Compound; Case; Method; Ionisation energy [eV]
andalusite-type Al2GeO5; (101) surface, outermost layer O, subsurface O and AlGe, from the bulk band edges; r2SCAN; 8.00